| crystal | space group | theory | result |
|---|---|---|---|
| Ba3P3O10Cl | Pca21 | DFT-r2SCAN | electric field gradient (EFG) Vzz at chlorine nuclei 1.69 ×10²¹ V/m²; EFG asymmetry (Cl) 0.44; abs(CQ) for Cl 3.34 MHz; highest Cl NQR frequency 1.72 MHz |
| Ca2P2S6 | P21/c | DFT-HSE06 | computed energy band gap 4.22 eV |
| Rb3U3GeSe8 | R-3m | r²SCAN+rVV10 | net magnetic moment μ 0.47 μ_B/atom |
| W2Co3Rh3 | P-6m2 | DFT-r2SCAN | electric field gradient (EFG) Vzz at cobalt nuclei -3.49 ×10²¹ V/m²; EFG asymmetry (Co) 0.77; abs(CQ) for Co 35.5 MHz; highest Co NQR frequency 7.12 MHz; electric field gradient (EFG) Vzz at rhodium nuclei -2.24 ×10²¹ V/m²; EFG asymmetry (Rh) 0.99 |
| K3Ag3ZnF8 | R-3m | DFT-r2SCAN | electric field gradient (EFG) Vzz at potassium nuclei -3.02 ×10²¹ V/m²; EFG asymmetry (K) 0.64; abs(CQ) for K 4.40 MHz; highest K NQR frequency 2.35 MHz; electric field gradient (EFG) Vzz at silver nuclei 5.60 ×10²¹ V/m²; EFG asymmetry (Ag) 0.43 |
| Y2IrIn8 | P4/mmm | DFT-r2SCAN | hyperbolic bandwidth 0.00 eV; interband ε2 averaged over 800–2500 nm 37 |
| Pd2PtAl | I4/mcm | DFT-r2SCAN | ε1 at 633 nm -3.7; imaginary dielectric function ε2(633 nm) 28 |
| La3CoNi | C2/m | DFT-r2SCAN | net magnetic moment μ 0.09 μ_B/atom |
| Na2Ti2As2O | I4/mmm | DFT-r2SCAN | net magnetic moment μ 0.00 μ_B/atom |
| EuAu5 | P6/mmm | DFT-r2SCAN | mean atoms-in-molecules (AIM) charge on Eu 1.49 e; mean atoms-in-molecules (AIM) charge on Au -0.30 e |
| Sr2Pd3AuSi4 | P-4m2 | DFT-r2SCAN | Drude plasma frequency 4.76 eV; rms Fermi velocity ⟨v_F²⟩^(1/2) 5.71 ×10⁵ m/s; product of resistivity and mean free path 13.6 ×10⁻¹⁶ Ω m²; minimum plasma energy ħω_p 4.65 eV; highest plasma frequency ωp in any direction 4.82 eV; best-axis ρλ 12.7 ×10⁻¹⁶ Ω m² |
| CsMgVBr6 | C2 | r²SCAN+U+rVV10 shifted to the HSE06 gap | computed absorption threshold measured from the band-gap energy 0.10 eV; energy at which direct absorption first reaches 10 per micrometre 4.11 eV; linear absorption coefficient (direct transitions, 589 nm) 0.00 per μm; ideal solar cell efficiency η (thickness L = 0.5 μm, direct absorption) 5.9 % |